Calculated properties

DFT (PBEsol) gives SrZrPd2(110) surface [P4/mmm, #123] (film 9.6 angstroms in thickness) a work function of 3.0 eV.
DFT (r2SCAN) predicts that Ba2CaB2S6(100) surface [C2/m, #12] (film 5.0 angstroms in thickness) has a calculated band gap of 2.9 eV.
DFT (PBEsol) gives In2SnBi2 [C2/m] (remark: doubtful) a formation energy of 0.0 eV per atom.
DD-r2SCANH gives Ga substituting for Zn in MgZnS2 [P-4m2] (1 in 8) a calculated widest gap near the Fermi level of 2.786 eV, a calculated gap between filled and empty levels of 1.135 eV, a net spin moment of the cell of 1 μB and a largest spin moment on one atom of 0.287 μB.
DFT (r2SCAN) gives Pb3GeSn8S8Te2Se2 [Cm, #8] an electron effective mass of 0.40 electron masses.
DFT (r2SCAN) predicts that B2 CaCd [Pm-3m] has a volume of 28 Å³ per atom.
SevenNet-0 (machine-learned potential) gives Sc4Pt2Ag [R-3m, #166] an elastic constant C44 of 25.27 GPa, a Poisson's ratio (Hill average) of 0.411, a longitudinal speed of sound in a polycrystal of 3.818 km/s, a transverse speed of sound in a polycrystal of 1.486 km/s and an elastic Debye temperature of 183.9 K.
hybrid DFT (HSE06) gives SrYLuF8 [C2, #5] a calculated band gap of 9.4 eV.
PET-OMat-S (machine-learned potential) predicts that Nb2Co3Ge [P6_3/mmc, #194] has a formation energy of -0.3 eV per atom.
DFT (r2SCAN) predicts that the (110) surface of WPd3Cu2 [P4/mmm] (7.8 Å film) has a work function of 4.7 eV.
DFT (r2SCAN) gives GaGe2Bi(110) surface [I-42d, #122] (film 8.5 angstroms in thickness) a surface energy of 0.7 J/m².
DFT (r2SCAN) predicts that TiV2Mn [Immm] has a bulk modulus of 191 GPa.
DFT (r2SCAN) predicts that ordered InAs0.4Sb0.6(11-20) surface [R-3m, #166] (film 4.1 angstroms in thickness) has a work function of 4.6 eV.
DFT (LDA) predicts that MnRu2As(110) surface [Fm-3m, #225] (film 4.2 angstroms in thickness) has a calculated band gap of 0.0 eV.
DFT (PBEsol) gives KNaGdTaO5(100) surface [P4/nmm, #129] (film 8.5 angstroms in thickness) a surface energy of 0.7 J/m².
DD-r2SCANH predicts that indium replacing zinc (In_{Zn}) (3-fold site) in MgZn2WO6 [R3, #146] (site fraction 1/8) (remark: doubtful: the k-mesh, or the interpolation on it, may be too coarse) has a calculated gap between filled and empty levels of 0.267 eV.
DFT (r2SCAN) gives a (010) slab of WIrCo2 (film thickness ca. 9 Å, Miller–Bravais indices {10-10} in the hexagonal parent, Ru substitution at the outermost Ir positions) a magnetic moment of 0.6 μB per atom.
HISS predicts that a neutral zinc-on-mercury antisite defect (Zn_{Hg}) in ordered Cd0.5Hg0.25Zn0.25S [I-4, #82] (32-atom supercell) has a calculated widest gap near the Fermi level of 2.398 eV and a calculated gap between filled and empty levels of 2.398 eV.
SevenNet-l3i5 (machine-learned potential) predicts that a neutral nickel-on-nitrogen antisite defect (Ni_{N}) in La2NiN2 [I4/mmm, #139] (25-atom cell, chemical potentials of the pure elements) has a formation energy of 3.4 eV.
r2SCAN+rVV10 predicts that a neutral Mo-on-Ni antisite (next to 12 Ni) in MoNi7 [Fm-3m] (32-atom cell) has a density of states within about 0.4 eV of the Fermi level of 1.058 states/eV per atom, a spin polarisation near the Fermi level of -11.66 % and a largest spin moment on one atom of 0.757 μB.
MS-B86bl gives TiWB2 [Amm2] a density of states within about 0.2 eV of the Fermi level of 0.196 states/eV per atom and a mean Fermi velocity of 4.893 10⁵ m/s.
HISS gives Nb6Cr7(10-11) surface [R-3m, #166] (film 12.5 angstroms in thickness) a density of states within about 0.2 eV of the Fermi level of 0.609 states/eV per atom.
r2SCAN+D3(BJ) gives PtSSe [P-3m1] a calculated band gap of 0.3 eV.
DFT (r2SCAN) predicts that Eu2ZnCu3Ga4 [Cm, #8] has a volume of 18 Å³ per atom.